Al(CH3)2 on Al/Ni-terminated NiAl(110) by optB88-vdW//rev-vdW-DF2 (remark: the same calculation in rev-vdW-DF2 missed its lab check) -> formation energy relative to Al(s), CH4(g) and H2(g) 0.07 eV
gaseous RuOI⁻, quintet, anion of: iodooxoruthenium by PBE0-D3(BJ)//ωB97X-D3(BJ) (remark: the singlet is spin-contaminated, so the true gap may differ much) -> singlet energy relative to the quintet (without ZPE) 0.61 eV
amorphous InGaZnO4 of low density (5.53 g/cm³), O atom (bonded to 1 In and 3 Zn; 3.15 Å from the defect) at interstitial H (charge -1; as a hydroxyl; nearest metals In at 2.5 Å, Ga at 2.5 Å, Ga at 2.6 Å, Zn at 2.6 Å and In at 3.1 Å) by HSE06 on r²SCAN geometries (remark: such values missed their lab check; a learned potential made the glass; metals trap two of the electrons, and in HSE06 such forms are almost never as stable as charge +1; includes a lasting rearrangement of the glass) -> electric quadrupole coupling constant C_Q of the O-17 nucleus 2.44 MHz
antiparallel bilayer PtSe2 sliding from AbC AcB to AbC BaC stacking, under -2% biaxial strain, stacking listed bottom to top, anions in uppercase by rev-vdW-DF2 (remark: not checked against measurements; sensitive to the choice of valence shells) -> interlayer binding energy per unit area 21.31 meV/Å², interlayer sliding barrier 26.65 meV per unit cell, sliding barrier per area ΔE/A 2.324 meV/Å², maximum interfacial shear stress between the sliding layers 566 MPa
beta-silicon nitride (space group P63/m, #176), P_Si, defect charge +1, conc. 1E20 cm-3, temp. 300 K, relaxation-time approx., w/o free-carrier scattering by r²SCAN + T-matrix and Boltzmann transport (remark: this method missed its lab check on dopants that give free carriers; the defect's scattering is probably a little low; this method makes the pure crystal's conductivity far too high) -> phonon frequency f_50 at 50% of the accumulated κph 4.7 THz, phonon mean free path at 50% cumulative thermal conductivity 280 nm
gas-phase dissociative ionization e⁻ + SbCl2(OEt) → SbCl2 + OEt⁺ (rearranged) + 2 e⁻ by CCSD(T)//ωB97X-D3(BJ) (remark: not checked against measurements) -> thermodynamic threshold energy at 0 K 9.55 eV
solid Co(C5Me5)(cod), crystal of discrete molecules packed in P21/c, 4 f.u. in the primitive cell by PBE0-D4//rev-vdW-DF2 (remark: the same calculation in rev-vdW-DF2 missed its lab check on differences between like compounds) -> magnitude of the static lattice energy (vibrations neglected) 92.7 kJ/mol, ΔH_sub(298 K) estimated as ΔE_static − 2RT 87.8 kJ/mol, DFT-D4 dispersion term in the electronic sublimation energy 107.3 kJ/mol
breakdown of CH3CHCH2N(CH3)CH3 already adsorbed on Al-terminated θ-CuAl2(001) into co-products CH3CHCH2* and N(CH3)2* by harmonic transition-state theory on RPBE//rev-vdW-DF2 -> log10 of the forward rate constant in s⁻¹ at 200 °C 4.7, log10 of the forward rate constant in s⁻¹ at 300 °C 6.4, log10 of the forward rate constant in s⁻¹ at 400 °C 7.7, log10 of the reverse rate coefficient in s⁻¹ per surface site at 300 °C, for unit coverages of the reacting species 0.6